Simulation summary

With LDA, we obtain for α-Ge3N4 (remark: doubtful: it includes the strain energy of another functional's geometry) a ΔH_f of -0.3 eV atom⁻¹. In the lab, Ge3N4 (phase not stated) shows a formation enthalpy of -15.1 kcal/mol (298 K).